Computed values

compound  symmetry  case  method  remark  specific surface energy [J/m^2]  experiment
Co1 H6 Sr2 (111) surface  Fm-3m  8.6 Å film  PBE  -  0.50  -
ZrMoN2  P-6m2  (11-20) surface, 4.5 Å film  PBEsol  -  1.90  -
cadmium tetraphosphide (010) surface  P2_1/c  10.2 Å film  r2SCAN  doubtful: it includes the strain energy of another functional's geometry  0.87  -
Ge2 La1 Pd2 (100) surface  I4/mmm  4.4 Å film  r2SCAN  doubtful: it includes the strain energy of another functional's geometry  1.21  -
β-silicon nitride (0001) surface  -  5.9 Å film  SevenNet-0+D3(BJ) (machine-learned potential)  -  3.02  Si3N4 (phase not stated): mean surface energy 1.8 J/m² (powder, clean, not oxidised)
copper iron selenide (11-20) surface  P3m1  3.9 Å film  MACE-MPA-0 (machine-learned potential)  -  0.30  -
thortveitite-type scandium disilicate (110) surface  -  10.1 Å film  PBEsol  -  0.95  -
θ-alumina (100) surface  -  5.8 Å film  LDA  -  0.88  Al2O3 (phase not stated): mean surface energy 0.905 J/m² (face)
As2 Ga1 In1 (010) surface  Cm  8.3 Å film  r²SCAN+D3(BJ)  doubtful: it includes the strain energy of another functional's geometry  0.73  -
Co1 Fe1 (010) surface  Cmmm  8.0 Å film  MEAM (force field)  -  2.24  -
gallium antimonide (100) surface  I-4m2  8.2 Å film  PBEsol  -  0.51  -
zirconium silicon selenide (100) surface  P4/nmm  3.6 Å film  PBEsol  -  1.16  -
Co1 Ge1 Ni1 Si1 (100) surface  P2_1  13.7 Å film  WC  doubtful: it includes the strain energy of another functional's geometry  1.14  -
Bi1 Ge2 Sb1 Te5 (010) surface  Cm  6.1 Å film  MACE-MPA-0 (machine-learned potential)  -  0.08  -
PZT 50/50 (010) surface  Amm2  12.0 Å film  PBE  -  0.63  -
Ga2PAs  C2/m  (001) surface, 20.0 Å film  PET-OMat-S+D3(BJ) (machine-learned potential)  -  1.00  -
Cd1 Sb4 Zn1 (110) surface  F222  6.9 Å film  r²SCAN+SOC  doubtful: it includes the strain energy of another functional's geometry  0.51  -
H4 Li4 Rh1 (001) surface  I4/m  6.1 Å film  SevenNet-0 (machine-learned potential)  -  0.44  -
2H-aluminum nitride (10-10) surface  -  8.1 Å film  PET-MAD-S 1.6 (machine-learned potential)  -  2.35  -
wurtzite CdTe  P63mc  (10-10) surface, 12.1 Å film  PBE  -  0.18  -
D0a TaNi3 (100) surface  -  6.4 Å film  PET-OMat-S (machine-learned potential)  -  2.33  -
Al1 In2 N4 Sc1 (010) surface  Cm  5.2 Å film  PET-OMat-S+D3(BJ) (machine-learned potential)  -  1.77  -
Mo1 Si4 W1 (110) surface  Cmme  7.9 Å film  PBE  -  2.43  -
B1 magnesium selenide (001) surface  -  13.6 Å film  PBEsol  -  0.41  -
Hf1 Zr1 (10-10) surface  R-3m  4.5 Å film  PBE  -  1.79  -
Al1 As2 Ga3 Sb2 (11-20) surface  P3m1  6.3 Å film  PBE  -  0.44  -
hcp rhenium (11-20) surface  P6_3/mmc  8.3 Å film  MACE-MPA-0 (machine-learned potential)  -  3.23  -
Fe2 Ni1 Pt1 (110) surface  Pmmm  8.6 Å film  PET-OMat-S (machine-learned potential)  -  1.87  -
Li1 Pt1 Sc2 (110) surface  Fm-3m  9.3 Å film  MACE-MPA-0 (machine-learned potential)  -  1.04  -
germanium telluride (10-10) surface  P6_3/mmc  18.4 Å film  PBEsol  -  0.35  -
Al3 As1 N2 (100) surface  Imm2  9.9 Å film  PBE  -  0.82  -
Ag1 Au4 (001) surface  Immm  22.1 Å film  PBEsol  doubtful: it includes the strain energy of another functional's geometry  1.18  -